Within DFT-PBEsol, Nb5W2 in R-3m is found to have an average volume per atom of 16.9 A^3/atom.